Relaxed structures from a DFT study of the gas-phase protolysis Cu(hfac)(vtms) + N2H4 → Cu(NH2NH)(vtms) + Hhfac; Hhfac: hexafluoroacetylacetone (enol), hfac: hexafluoroacetylacetonate, vtms: vinyltrimethylsilane, SiC5H12

They can include metastable forms and fragments. Learned potentials proposed many of the starting structures.

A free molecule (5 C, 1 Cu, 15 H, 2 N and 1 Si atoms, singlet), relaxed in ωB97X-D3(BJ):
24
pbc="F F F"
Cu 0.516 0.563 1.739
C 0.463 -1.465 1.927
H 1.392 -1.759 1.422
H 0.384 -1.756 2.98
C -0.627 -1.008 1.211
H -1.578 -0.919 1.756
Si -0.647 -0.725 -0.653
C 1.106 -0.475 -1.244
H 1.543 0.444 -0.813
H 1.116 -0.368 -2.341
H 1.756 -1.328 -0.991
C -1.423 -2.223 -1.467
H -2.445 -2.396 -1.093
H -1.482 -2.086 -2.559
H -0.832 -3.132 -1.271
C -1.674 0.801 -0.98
H -2.702 0.682 -0.6
H -1.735 1.007 -2.061
H -1.222 1.674 -0.484
N 1.076 2.28 1.678
H 0.947 3.03 2.344
N 1.86 2.687 0.554
H 1.425 3.481 0.091
H 2.782 2.99 0.856

The reactants' complex (10 C, 1 Cu, 6 F, 17 H, 2 N, 2 O and 1 Si atoms, singlet), relaxed in ωB97X-D3(BJ):
39
pbc="F F F"
Cu 1.379 -0.183 0.551
C 2.465 -1.214 -0.84
H 2.53 -0.539 -1.7
H 3.42 -1.475 -0.369
C 1.3 -1.901 -0.556
H 1.364 -2.696 0.2
Si -0.252 -1.85 -1.616
C -0.088 -0.503 -2.898
H 0.035 0.484 -2.428
H 0.766 -0.685 -3.57
H -0.998 -0.468 -3.52
C -0.381 -3.524 -2.451
H -1.274 -3.569 -3.096
H -0.462 -4.334 -1.708
H 0.501 -3.726 -3.078
C -1.754 -1.585 -0.538
H -1.742 -2.258 0.334
H -2.675 -1.786 -1.11
H -1.808 -0.553 -0.166
O 0.146 1.518 -0.195
C -0.831 1.978 0.429
C -1.403 1.525 1.633
H -2.274 2.045 2.023
C -0.912 0.414 2.34
O 0.069 -0.317 2.087
C -1.661 -0.011 3.629
F -0.821 0.014 4.68
F -2.124 -1.266 3.501
F -2.706 0.78 3.928
C -1.47 3.213 -0.257
F -0.542 4.181 -0.405
F -1.916 2.883 -1.481
F -2.499 3.742 0.425
N 2.948 2.288 0.379
H 2.099 2.42 -0.163
H 3.17 3.166 0.838
N 2.662 1.276 1.348
H 2.195 1.646 2.174
H 3.543 0.872 1.645
